| formula | system | method | remark | result |
|---|---|---|---|---|
| Si dangling bond backed by two C and one N near the nitrided SiO₂/4H-SiC(11-20) interface | 0.6 Å into the 4H-SiC from interface 1, total charge 0, reaction: Si-H + HF → Si-F + H2 | RPBE | one path at one site in one model; not checked against measurements | forward energy barrier 1.11 eV |
| O vacancy near the interface of SiO$_{2}$-on-Si(001) (structure model 2) | 1.4 Å into the Si from interface 1, total charge 0, reaction: Si-Si + H2 → Si-H + H-Si | HISS | one path at one site in one model; may include a change elsewhere in the stack; the reactants have a lower arrangement; not checked against measurements | forward energy barrier 2.35 eV; energy change of the reaction (products minus reactants) 0.19 eV |